compound	space group	system	method	remark	result
CdZnSeTe	P3m1	+0.5% (0001) biaxial strain	DFT-HSE06	-	calculated smallest direct gap 0.487 eV
CaCuOTe	Pmmm	-	PW91	doubtful: it includes the strain energy of another functional's geometry	formation energy -0.7 eV/atom
Pb3HfTi2O9	Cmmm	pressurized to 4 GPa	HSEsol	-	calculated smallest direct gap 3.254 eV
PtNiGeSi	Pm	-	PET-OMat-S (machine-learned potential)	-	volume 14 Å³/atom